## bare TiN(100) surface, ordered monolayer of the phosphonic acid C4H11O3P (R-PO(OH)2 → RPO3* + H2, R = butyl), 3.2 × 10¹⁴ molecules/cm², 2 per cell
rev-vdW-DF2 results
remark: not checked against measurements
reaction energy per molecule (from the uncoated surface and the gas, negative if favourable): -3.32 eV
reaction energy per area (from the uncoated surface and the gas, negative if favourable): -10.6 eV/nm²
work function of the uncoated surface: 3.19 eV

## bare monoclinic WO3(001), ordered monolayer of the thiol C11H24OS (R-SH → RS* + H*, R = 11-hydroxyundecyl, H* on a surface anion), 3.69 molecules per nm², 2 per cell
BEEF-vdW on rev-vdW-DF2 geometries results
remark: not checked against measurements; protons moved, so the layer isn't quite the equation's product
reaction energy per molecule (from the uncoated surface and the gas, negative if favourable): -1.35 eV